- BaRhO6I (space group P312): AM05 directionally averaged hole effective mass (harmonic mean) 4.086 m_e
- KGdPo₂ (space group #194): r²SCAN directionally averaged hole effective mass (harmonic mean) 0.304 m_e, isotropic shear modulus μ (Hill approximation) 15.43 GPa, isotropic Young's modulus in the Voigt–Reuss–Hill (VRH) scheme 38.61 GPa, single-crystal elastic constant C11 48.27 GPa, single-crystal elastic constant C12 16.77 GPa, single-crystal elastic constant C13 15.16 GPa
- CsAlTe₂ (space group #15): r2SCAN+rVV10 directionally averaged hole effective mass (harmonic mean) 0.840 m_e
- Al₂IClBr₄ (space group #1): optB88-vdW directionally averaged hole effective mass (harmonic mean) 1.231 m_e
- Al₃As₂Sb (space group #44): N12 (remark: doubtful) directionally averaged hole effective mass (harmonic mean) 0.228 m_e
- Cs2KInBrCl3 (space group Pm): r²SCAN (remark: doubtful) directionally averaged hole effective mass (harmonic mean) 1.478 m_e
- CsSr₂O₆I (space group #146): r²SCAN (remark: doubtful) directionally averaged hole effective mass (harmonic mean) 4.942 m_e
- ZnReO₃ (space group #148): PBEsol (remark: doubtful) directionally averaged hole effective mass (harmonic mean) 1.205 m_e
- ZrPbO₄ (space group #109): r²SCAN directionally averaged hole effective mass (harmonic mean) 1.879 m_e
- Rb₄Na₂AsP (space group #187): PBEsol+D3(BJ) (remark: doubtful: the gap is so narrow that the bands may be inverted) directionally averaged hole effective mass (harmonic mean) 0.826 m_e
- Ca2PtO4 (space group Imma): PBEsol directionally averaged hole effective mass (harmonic mean) 1.604 m_e, isotropic shear modulus μ (Hill approximation) 27.07 GPa, isotropic Young's modulus in the Voigt–Reuss–Hill (VRH) scheme 75.34 GPa, polycrystalline Poisson's ratio ν (Hill average) 0.392, longitudinal wave speed c_L in a polycrystal 5.119 km/s
- SnSi5C6 (space group Pmm2): WC directionally averaged hole effective mass (harmonic mean) 0.595 m_e
- CaIn₂PbCl₆ (space group #146): HLE17 directionally averaged hole effective mass (harmonic mean) 3.905 m_e
- Na₃VS₂Se₂ (space group #35): r2SCAN+D3(BJ)-ATM (remark: doubtful) directionally averaged hole effective mass (harmonic mean) 4.093 m_e
- SnGeSTe (space group Pmn21): vdW-DF3-opt1 directionally averaged hole effective mass (harmonic mean) 0.234 m_e
- Ca2AlBiO6 (space group I4/m): SCAN (remark: doubtful) directionally averaged hole effective mass (harmonic mean) 1.708 m_e
- HgAl₄As₄Se (space group #160): optB88-vdW directionally averaged hole effective mass (harmonic mean) 0.253 m_e
- BaTiP₂O₈ (space group #164): r²SCAN (remark: doubtful) directionally averaged hole effective mass (harmonic mean) 2.218 m_e
- Fr2NaInF6 (space group Fm-3m): r²SCAN (remark: doubtful) directionally averaged hole effective mass (harmonic mean) 2.175 m_e
- Ba₂AlAsO₆ (space group #225): LDA (remark: doubtful: the gap is so narrow that the bands may be inverted) directionally averaged hole effective mass (harmonic mean) 0.926 m_e
- KRbTiF₄Cl₂ (space group #8): LDA (remark: doubtful) directionally averaged hole effective mass (harmonic mean) 2.959 m_e
- CdGa₄P₄Se (space group #160): PBEsol directionally averaged hole effective mass (harmonic mean) 0.220 m_e, isotropic shear modulus μ (Hill approximation) 41.33 GPa, isotropic Young's modulus in the Voigt–Reuss–Hill (VRH) scheme 105.1 GPa, single-crystal elastic constant C11 138.3 GPa, single-crystal elastic constant C12 45.47 GPa
- Mg₂Zn₂Se₃Te (space group #160): r²SCAN directionally averaged hole effective mass (harmonic mean) 0.340 m_e
- Ba₂CaSnTe₄ (space group #10): PBEsol (remark: doubtful) directionally averaged hole effective mass (harmonic mean) 0.623 m_e
- LuSc₂F₉ (space group #148): r²SCAN (remark: doubtful) directionally averaged hole effective mass (harmonic mean) 4.043 m_e
- Zn2Ga2O5 (space group R3m): TASK directionally averaged hole effective mass (harmonic mean) 1.424 m_e
- Ag2SiS3 (space group Cmc21): PBEsol directionally averaged hole effective mass (harmonic mean) 0.747 m_e, isotropic shear modulus μ (Hill approximation) 17.54 GPa, isotropic Young's modulus in the Voigt–Reuss–Hill (VRH) scheme 48.25 GPa, polycrystalline Poisson's ratio ν (Hill average) 0.375, longitudinal wave speed c_L in a polycrystal 4.377 km/s
- AuRhS₂ (space group #166): TASK directionally averaged hole effective mass (harmonic mean) 0.686 m_e
- Au₃NbTe₄ (space group #215): LDA directionally averaged hole effective mass (harmonic mean) 0.264 m_e, isotropic shear modulus μ (Hill approximation) 19.34 GPa, isotropic Young's modulus in the Voigt–Reuss–Hill (VRH) scheme 48.98 GPa, single-crystal elastic constant C11 65.71 GPa, single-crystal elastic constant C12 19.45 GPa
- Ba2MgSeO6 (space group Fm-3m): v2-sregTM (remark: doubtful) directionally averaged hole effective mass (harmonic mean) 1.379 m_e
- LiAlSe2 (space group P-4m2): r2SCAN+rVV10 directionally averaged hole effective mass (harmonic mean) 0.851 m_e
- LaYTl2S4 (space group P2/m): LDA directionally averaged hole effective mass (harmonic mean) 0.311 m_e